Computed values

compound; space group; functional; result
WTa4Se2; I4/mmm; r2SCAN+D4; "G-modulus 47 GPa; Young modulus 119 GPa"
Al4Y; Imma; r²SCAN; net magnetic moment μ 0.00 μB per atom